Calculated properties

Within r2SCAN on r2SCAN+rVV10 geometries, a free-standing (010) slab of polar orthorhombic (Pca21) ZrO2 with 6 cation layers (polar c axis, coverage of 2 HF per 27 Å² on each face) (remark: not checked against measurements; the bare film is only metastable) is found to have an integral adsorption energy per HF, starting from the uncovered film (negative for exothermic uptake) of -2.340 eV.
Within r2SCAN+rVV10, a freestanding (101)-oriented tetragonal Hf0.5Zr0.5O2 (P42/nmc) thin film with a thickness of 5 cation layers (indices based on a 3.6 × 3.6 × 5.2 Å unit cell, layered Hf/Zr ordering, 5 adsorbed H2O per face, 45 Å² surface cell) (remark: this method missed its lab check; the bare film is only metastable; it may have no barrier to the lower form; only metastable) is found to have an integral adsorption energy per H2O, starting from the uncovered film (negative for exothermic uptake) of -1.164 eV.